compound & space group & theory & states at the Fermi level [per eV per atom] \\
\hline
Mg13Pt2 & #2 & r²SCAN & 0.34 \\